Simulation summary

Q: What does WC give for KCsClI in P4/mmm (at 0.5 GPa)?
A: The mean electron mass is 0.40 electron masses.